Simulation summary

Sc4O4IBr3 in No. 8 was studied in r2SCAN+D3(BJ), where its electron effective mass m* equals 2.58 m₀.
Within HSE06 hybrid DFT, Ti3Mn3IrRh2Sn3 in No. 44 (remark: doubtful) is found to have an electron effective mass m* of 2.06 m₀.
LiRhS2 in No. 166 was studied in mTASK, where its electron effective mass m* equals 0.88 m₀.
LiIrS2 in No. 164 was studied in WC (remark: doubtful), where its electron effective mass m* equals 0.42 m₀.